Vashishta (force field) predicts that 14H-silicon carbide (P3m1) (biaxial ε∥ = +1%, (10-10) plane) has an energy relative to the unstrained cell of 2.879 meV/atom and a mean in-plane stress, positive in tension of 4.347 GPa.

PBEsol gives Al10CuTa (R-3) (uniaxial strain ε = +2% along [0001]) a lattice constant c of 26.87 Å, a density of 4.505 g/cm³, a mean distance to the nearest neighbour of 2.750 Å, a shortest distance from Ta to its first shell of neighbours of 2.793 Å, a longest distance from Ta to its first shell of neighbours of 2.855 Å and a mean transverse strain of -0.735 %.

PBEsol predicts that Ti3NbO8 (Cm) has a density of states within about 0.4 eV of the Fermi level of 0.329 states/eV per atom.

PBEsol gives Ru6TaN7 (R-3) a computed band gap of 0.00 eV.